the reaction Ru(acac)3(g) + 9 HCOOH(g) → Ru(s) + 24 CO(g) + 39/2 H2(g), acac: acetylacetonate
functional: r2SCAN+rVV10//rev-vdW-DF2
remark: this method missed its lab check, putting depositions too far uphill
reaction energy (electronic): 34.49 eV
ΔrG at 200 °C, pi = 1 bar for every gas: 6.82 eV
ΔrG at 300 °C, pi = 1 bar for every gas: 2.16 eV
ΔrG at 400 °C, pi = 1 bar for every gas: -2.53 eV

amorphous InGaZnO4 of low density (5.53 g/cm³), O atom (neighbours Ga at 1.83 Å (which has 4 O), Zn at 1.91 Å (3 O), Zn at 1.91 Å (4 O); 2.93 Å from the defect) at an O vacancy holding two H (charge +1; as two H on metals; the missing O was bonded to 1 Ga and 2 Zn; nearest metals Zn at 1.8 Å, Ga at 2.2 Å, Zn at 2.5 Å, Zn at 3.3 Å and Ga at 3.7 Å)
functional: LAK on r2SCAN geometries
remark: a learned potential made the glass; the structure isn't a minimum in HSE06; this form is never the stable one in HSE06
isotropic ¹⁷O hyperfine constant a_iso: -12.3 MHz
principal ¹⁷O hyperfine coupling constant of smallest magnitude: 0.0 MHz
intermediate-magnitude principal value of the ¹⁷O hyperfine tensor: 0.4 MHz
principal ¹⁷O hyperfine coupling constant of largest magnitude: -37.4 MHz

O-deficient, Gd-doped monoclinic ZrO2 (P21/c), 12.5% of cation sites holding Gd and 3.12% of O sites empty for charge neutrality, stress-free, one quasi-random Zr28Gd4O62 cell
functional: HSE06
remark: not checked against measurements; 4f levels left out
computed band gap (counting any defect levels): 5.2 eV

amorphous indium-gallium oxide (3:1 In:Ga), mean spectrum of 8 random O atoms, defect-free, quenched sample 1, 1 eV broadening, energy scale calibrated to ZnO's measured peak
functional: r2SCAN with a full core hole
remark: such values missed their lab check; a learned potential made the glass
O K-edge absorption onset at a cross section of 0.25 Mb: 531.95 eV
intensity-weighted mean energy of the O K-edge absorption (528–548 eV): 538.41 eV
oxygen K-edge absorption peak energy (1st of 2 peaks): 533.8 eV
O K-edge absorption peak energy (2nd of 2 peaks): 538.2 eV

bond scission in SiH3Cl* yielding SiH2Cl* + H* on TiSi2(111) (Strukturbericht C54, Si-terminated, 8.8 preadsorbed Si* per nm²), 1.36 nm² cell
functional: harmonic transition-state theory on RPBE//rev-vdW-DF2
base-10 logarithm of the per-site reverse rate constant in s⁻¹ at 300 °C and unit coverages: -0.7
log10 of the reaction probability per incident gas molecule at 300 °C: -14.1

amorphous indium gallium zinc oxide with an atomic ratio of In:Ga:Zn = 2:1:2, O atom (bonded to 1 In and 3 Zn; 3.04 Å from the defect) at interstitial H (charge -1; as a hydroxyl; nearest metals Zn at 2.3 Å, In at 2.5 Å, Zn at 2.5 Å, In at 2.6 Å and Ga at 2.7 Å)
functional: r²SCAN
remark: such values missed their lab check; a learned potential made the glass; it may ionize in a larger cell; metals trap two of the electrons, and in HSE06 such forms are almost never as stable as charge +1; includes a lasting rearrangement of the glass
¹⁷O quadrupole coupling constant (C_Q): 1.68 MHz
EFG tensor asymmetry: 0.67

diamond cubic silicon [No. 227], C interstitial defect, charge -1, spin 1/2, about Cs symmetry, nucleus: Si with 4 Si at 2.32 to 2.36 Å, 3.68 Å from the atom with the most spin, mean of 2 alike
functional: PBEsol on HSE06 geometries
atomic spin population (Voronoi partitioning): 0.025 electrons

gas-phase dissociation SiCl3(OMe)⁻ → SiCl2(OMe) + Cl⁻
functional: ωB97M-V//ωB97X-D3(BJ)
remark: not checked against measurements
energy change on dissociation at 0 K: 1.62 eV